DFT results

rhombohedral NiPdO2 (space group R-3m), -1% biaxial strain in the (0001) plane
functional: r2SCAN+SOC
volume: 10.4 A^3/atom